Simulation summary

a shorted capacitor of tetragonal (P4mm) PbTiO3 (001) between VN(001) electrodes, 17 cation planes thick, ending in TiO2, rock-salt VN strained to fit the film, abrupt single-domain model, at the interface that the polarization points away from by r²SCAN+rVV10 (remark: not checked against measurements; the electrode is strained by up to 5.3%) => 2D density of Ti(film)···V(electrode) close contacts 26.6 per nm², min. contact length (film Ti to electrode V) 3.07 Å, ⟨d⟩ of Ti(film)–V(electrode) contacts 3.07 Å